According to ωB97M-V//r²SCAN+rVV10, the reaction Ru(C5H5)(CO)2* + H2 → RuH(C5H5)(CO)2* + H* (with that H on an atom that held the fragment, and then RuC7H6O2 leaves to the gas) on amorphous SiO2 with 4.1 OH per nm², carrying the product of O-H* + RuCpEt(CO)2 → O-Ru(C5H5)(CO)2* + C2H6 (supercell area of 1.45 nm²) (remark: not checked against measurements; one patch of a glass that a learned potential made; the precursor's own reaction is doubtful; the slab has a lower form) has an ETS − EIS, with the adsorbed state as initial state (IS) of 1.19 eV, a transition-state energy relative to the separated reactants of 1.09 eV, a reaction energy with the products still adsorbed, referenced to the separated reactants of -0.61 eV, an E(separated products) − E(separated reactants) of 0.35 eV and a byproduct desorption energy, E_des of 0.96 eV.